r2SCAN run on Σ3 (112)[1-10] symmetric tilt CSL boundary in CsCl-type IrAl with Al substituted by Ir, preferred site, one antisite in every 0.88 nm² finished: nearest-neighbor Ir-Al distance from the antisite atom = 2.33 Å, d_min(Ir-Ir) from the antisite atom = 2.66 Å, Bader partial charge of the Ir antisite defect atom = -1.08 e, m_Ir,antisite (Hirshfeld) = 0.00 μB, Voronoi cell volume of the Ir antisite atom = 14.6 Å^3